* orthorhombic TiWSi [Pnma, orthorhombic], neutral point defect V_Ti, 24-atom cell: r2SCAN density of states within about 0.4 eV of the Fermi level 0.377 states/eV per atom
* CaAu6Si2 [P4/mmm], neutral Si-on-Au antisite (8-fold site), 36-atom cell: optB88-vdW density of states within about 0.4 eV of the Fermi level 0.312 states/eV per atom
* tetragonal Ag₈Ga [I4/mmm, tetragonal], neutral point defect Hᵢ, 27-atom cell: r2SCAN-L density of states within about 0.4 eV of the Fermi level 0.257 states/eV per atom
* orthorhombic LaPt₃Al₂ [Cmcm, orthorhombic], neutral point defect La_Al, 24-atom cell: HSE06 density of states within about 0.4 eV of the Fermi level 0.376 states/eV per atom
* BaSi2 [P6/mmm]: optB88-vdW density of states within about 0.4 eV of the Fermi level 0.540 states/eV per atom
* orthorhombic Fe₃Pt₁₃ [Amm2, orthorhombic]: PBEsol density of states within about 0.4 eV of the Fermi level 1.075 states/eV per atom, spin polarisation near the Fermi level -14.76 %, largest spin moment on one atom 3.203 μB
* tetragonal CaIrFeGe₂ [I-4m2, tetragonal]: r2SCAN+rVV10 density of states within about 0.4 eV of the Fermi level 0.549 states/eV per atom, spin polarisation near the Fermi level -12.95 %, largest spin moment on one atom 2.805 μB
* MgTi5N6 [C2/m], Bi substituting for Ti (site 1 of 3), 1 in 15: r2SCAN+D3(BJ)-ATM+SOC density of states within about 0.4 eV of the Fermi level 0.306 states/eV per atom
* tetragonal CsRbCd₂Sb₂ [P4mm, tetragonal], point defect In_Cd, 1 in 8: PBEsol density of states within about 0.4 eV of the Fermi level 0.101 states/eV per atom
* tetragonal WPt₆Au [P4/mmm, tetragonal], point defect Pd_Au, 1 in 4: PBEsol density of states within about 0.4 eV of the Fermi level 0.767 states/eV per atom
* CaIn2Ga2 [I4/mmm]: PBEsol density of states within about 0.4 eV of the Fermi level 0.315 states/eV per atom
* Ge4Si11C [Cm], neutral H interstitial, 32-atom cell: GFN1-xTB (tight binding) density of states within about 0.4 eV of the Fermi level 0.137 states/eV per atom